First-principles data

| Crystal | Symmetry | Functional | Eg (PBEsol, f bands excluded, Hubbard-I valence) [eV] |
|---|---|---|---|
| NaCl-type NpAs | - | DFT (PBEsol) | 0.0 |
| Tl7Sm6InSe14 | R-3 | DFT (PBEsol) | 0.4 |